DFT results

According to HSE06 hybrid DFT, nitrogen at an interstitial site next to hydrogen at an interstitial site (N$_{\mathrm{i}}$–H$_{\mathrm{i}}$) in monoclinic HfO$_2$ (M$_{tot}$ = 1 μ_B at q = +1, M$_{tot}$ = 0 μ_B at q = 0, metastable state at q = +1) (remark: one charge is never the lowest (negative U); the host also self-traps holes; such energies were too low in their lab check) has a vertical photoionization energy (hole release from charge +1) of 3.19 eV.
According to HSE06 hybrid DFT, hydrogen at an interstitial site next to tungsten replacing indium (H$_{\mathrm{i}}$–W$_{\mathrm{In}}$) in ZnGaInO$_4$ (P2/m, No. 10) (ordered-cation cell, In site, coordination number 6 (O), d$_{avg}$ = 2.19 Å, M = 1 μB (q = +3), M = 2 μB (q = +2)) (remark: the pair isn't bound at some charges; such energies were too low in their lab check) has a vertical photoionization energy (electron release from charge +2) of 1.49 eV and a vertical emission energy if radiative (hole capture at charge +2) of 1.53 eV.
At the DD-r2SCAN level, carbon at an interstitial site (C$_{\mathrm{i}}$) in β-Ga$_2$O$_3$ (total spin moment of 0 μB in the +4 charge state and 1 μB in the +3 charge state) (remark: one charge is never the lowest (negative U); such values missed their lab check) shows a vertical photoionization energy (electron release from charge +3) of 4.60 eV.
According to DD-r2SCAN, ruthenium replacing gallium (RuGa) in GaN (M$_{tot}$ = 1 μ_B at q = 0, M$_{tot}$ = 2 μ_B at q = -1, metastable state at q = -1) (remark: a lower electronic state was found; such values missed their lab check) has a vertical photoionization energy (electron release from charge -1) of 1.15 eV and a vertical emission energy if radiative (hole capture at charge -1) of 2.54 eV.
According to HSE06 hybrid DFT, tellurium replacing oxygen (TeO) in monoclinic ZrO$_2$ (P2$_1$/c, No. 14) (O site in a shell of 3 Zr, mean radius 2.09 Å, charge states +8 and +7 with net moments of 0 μB and 1 μB respectively) (remark: it has rearranged away from the named sites; one charge is never the lowest (negative U); an unsure charge correction; the host also self-traps holes; such energies were too low in their lab check) has a vertical photoionization energy (hole release from charge +8) of 3.97 eV.
At the DD-r2SCAN level, gold at an interstitial site (Au$_{\mathrm{i}}$) in sapphire (Al$_2$O$_3$) (M$_{tot}$ = 0 μ_B at q = +1, M$_{tot}$ = 1 μ_B at q = 0, metastable state at q = 0) (remark: one charge is never the lowest (negative U); it has rearranged away from the named sites; such values missed their lab check) shows a vertical photoionization energy (electron release from charge 0) of 4.02 eV and a vertical emission energy if radiative (hole capture at charge 0) of 6.13 eV.
According to r2SCAN meta-GGA, gold replacing silicon (AuSi) in 4H-SiC (Si(h) site, total magnetization 1 μ_B (q = -2) and 0 μ_B (q = -3)) (remark: such energies were too low in their lab check) has a vertical photoionization energy (electron release from charge -3) of 0.49 eV, a vertical emission energy if radiative (hole capture at charge -3) of 2.11 eV and a vertical photoionization energy (hole release from charge -2) of 2.59 eV.
According to HISS, interstitial Li in α-quartz SiO2 (P3221) (net spin 0 μB at charge +1 and 1 μB at charge 0) (remark: one charge is never the lowest (negative U); such values missed their lab check) has a vertical photoionization energy (electron release from charge 0) of 3.95 eV and a vertical emission energy if radiative (hole capture at charge 0) of 5.03 eV.